When C5H4N2O2 (P21/m) is calculated with r²SCAN+D3(BJ) (remark: doubtful), the mean electron effective mass is 2.96 m_e.

When C14H6Br2O2 (P-1) (under 2 GPa pressure) is calculated with HSE06+D3(BJ) (remark: doubtful), the mean electron effective mass is 2.86 m_e.

We ran r²SCAN+rVV10 on C8H6N2O2S4 (P-1) (under 0.5 GPa pressure) and found that its mean electron effective mass is 0.98 m_e.

We ran DFT-PBEsol on CaSeF (C2/m) and found that its mean electron effective mass is 0.69 m_e.

We ran DFT-r2SCAN on PbTiTeO6 (P-6c2) and found that its mean electron effective mass is 0.76 m_e.

When BaCa2GaO4F (I4/mcm) (on the lattice of BaSr2GaO4F) is calculated with DFT-r2SCAN, the mean electron effective mass is 0.41 m_e.

When wurtzite cadmium sulfide (P63mc) (+2% (10-10) biaxial strain, out-of-plane dimension fixed) is calculated with rSCAN, the mean electron effective mass is 0.14 m_e. As measured, unstrained CdS (wurtzite, P63mc) has an electron mass of 0.21 m_e (300 K).

We ran r²SCAN+D3(BJ) on the tin platinum sulfide Sn3PtS8 (P-3m1) and found that its mean electron effective mass is 0.54 m_e.